| crystal | system | functional | remark | lowest segregation energy, referenced to an interstitial site in bulk Ta (negative values favour segregation) [eV] |
|---|---|---|---|---|
| F at the Σ5 symmetric tilt grain boundary with [001] tilt axis and (310) GB plane in bcc Ta | A = 1.04 nm² per solute | DFT (r2SCAN) | this method missed its lab check | -1.05 |